Calculated properties

| Crystal | Symmetry | Case | Method | Remark | Result |
|---|---|---|---|---|---|
| K2MnCl4Br2 | No. 139 | - | DFT-PBEsol | - | maximum local spin moment 2.877 μ_B; MAE per atom (> 0 for easy axis) -0.043 meV/atom; magneto-crystalline anisotropy energy (MAE) per volume (positive values favour an easy axis) -0.265 MJ/m³; mL (most magnetic element) -0.005 μ_B |
| calcium orthostannate | No. 55 | rhenium atom occupying a tin lattice site, site fraction 1/4 | DFT-r2SCAN | doubtful | maximum local spin moment 1.742 μ_B |